Computed values

We ran PBEsol ΔSCF on r2SCAN+rVV10 geometries on a surface O atom (bonded to 2 Hf, and to Zr of the adsorbate; 0.5 Å below the adsorbate-free surface's top heavy atom; one of 2 alike) beside the adsorbed product of the step O-H* + ZrCp(NMe2)3 → O-Zr(C5H5)(NMe2)2* + HNMe2 on hydroxylated monoclinic HfO$_{2}$(001) surface (7.6 bridging OH/nm²) (coverage 0.95 × 10¹⁴ cm⁻²) (remark: its lab check passed, but had no case like this; the product may have lower forms) and found that its core-level O 1s binding energy (from the vacuum level of the adsorbate-free surface, calibrated to one measured line) is 535.02 eV and its core-level O 1s binding-energy shift (relative to the substrate's own line) is -0.39 eV.